Calculated properties

| Compound | System | Functional | Remark | Result |
|---|---|---|---|---|
| Al(CH3)Br* → Al(CH3)* + Br* step on Al-terminated D0₂₃-ZrAl3(110) | - | optB88-vdW//rev-vdW-DF2 | the same calculation in rev-vdW-DF2 missed its lab check | activation energy from the adsorbed reactant 0.07 eV |
| surface reaction CH3OH(ads) → CH2OH(ads) + H(ads) on Ir(211) precovered with 1.6 ethylcyclopentadienyl groups per nm² | lateral cell area: 1.82 nm² | r²SCAN+rVV10//rev-vdW-DF2 | the same calculation in rev-vdW-DF2 missed its lab check on clean surfaces' barriers; the barrier may be too high, as the path starts above the reactants' lowest state | activation energy from the adsorbed reactant 0.47 eV; reverse barrier height, Eb,rev, from products at infinite separation on the surface 1.32 eV |
| surface reaction Ta(CH3O)5(NH2)* → Ta(CH3O)5* + NH2* on the N termination of ε-phase TaN(10-11) | - | rev-vdW-DF2 | this method missed its lab check | activation energy from the adsorbed reactant 0.32 eV |
| reaction MoO2(acac)2* → MoO2(acac)* + acac* on Mo(321) precovered with 16.2 B per nm² | 1.67 nm² cell, acac: acetylacetonate | RPBE//rev-vdW-DF2 | the barrier may be too high, as the path starts above the reactants' lowest state | activation energy from the adsorbed reactant 1.65 eV; transition-state energy referenced to the vapor-phase reactant 0.38 eV |
| the reaction RhCp(CO)2* → Rh(CO)2* + (Cp)* on Rh(100) | - | r²SCAN+rVV10//rev-vdW-DF2 | the same calculation in rev-vdW-DF2 missed its lab check; an adsorbate's ring lies on the surface, and has nearly left its metal | activation energy from the adsorbed reactant 0.31 eV |
| the reaction Hf(N(CH3)2)3Cp(NH)* → Hf(N(CH3)2)2Cp(NH)* + N(CH3)2* on Hf/N-terminated HfN(100) | - | optB88-vdW//rev-vdW-DF2 | the same calculation in rev-vdW-DF2 missed its lab check | activation energy from the adsorbed reactant 0.47 eV |
| the reaction Ti(CH3)2Cp2* → Ti(CH3)2(Cp)* + (Cp)* on Si/Ti-terminated Ti5Si3(0001) | - | rev-vdW-DF2 | this method missed its lab check; the program warned about an electronic state; the path may rise further; only an estimate, as no saddle converged | activation energy from the adsorbed reactant 0.44 eV; transition-state energy referenced to the vapor-phase reactant -1.37 eV |
| the reaction CH3CH2OH* → CH3CHOH* + H* on Ru(0001) precovered with 9.8 O per nm² | 1.02 nm² cell | optB88-vdW//rev-vdW-DF2 | the same calculation in rev-vdW-DF2 missed its lab check on clean surfaces' barriers; the barrier may be too high, as the path starts above the reactants' lowest state | activation energy from the adsorbed reactant 1.30 eV; reverse barrier height, Eb,rev, from products at infinite separation on the surface 0.40 eV; TS energy shift, covered minus clean surface, gas-referenced 0.17 eV |
| reaction Cu(hfac)(vtms)* → Cu(vtms)* + hfac* on Al/Cu-terminated θ-CuAl2(101) | hfac: hexafluoroacetylacetonate, vtms: vinyltrimethylsilane, SiC5H12 | r²SCAN+rVV10//rev-vdW-DF2 | the same calculation in rev-vdW-DF2 missed its lab check | activation energy from the adsorbed reactant 0.13 eV; transition-state energy referenced to the vapor-phase reactant -2.34 eV |
| the reaction RuH(PF3)4* → RuH(PF3)3* + PF3* on Al/Ru-terminated RuAl(110) | - | r²SCAN+rVV10//rev-vdW-DF2 | the same calculation in rev-vdW-DF2 missed its lab check; a lower path, on which other bonds change too, may exist; the slab's lower magnetic state isn't used | activation energy from the adsorbed reactant 0.45 eV |
| dissociation of adsorbed cyclo[C(CHCH2)CHCHCHCH] into adsorbed cyclo[C(CHCH)CHCHCHCH] and adsorbed H on the Ni/Si-terminated NiSi(010) slab (axis convention b < a < c) | - | RPBE//rev-vdW-DF2 | - | activation energy from the adsorbed reactant 1.85 eV |
| the reaction SiH3N(CH3)2* → SiH2N(CH3)2* + H* on Ru/Si-terminated CsCl-type RuSi(110) precovered with 12.3 F per nm² | 0.97 nm² cell | rev-vdW-DF2 | this method missed its lab check on clean surfaces' barriers; the surface itself rearranges; the layer rearranges into a lower form than its reference; an adsorbed state may be short-lived; it may split as it lands; the layer has a lower arrangement that the search missed; counts from the reactant's rearranged layer; may include a further rebuilding of the surface | activation energy from the adsorbed reactant 0.50 eV |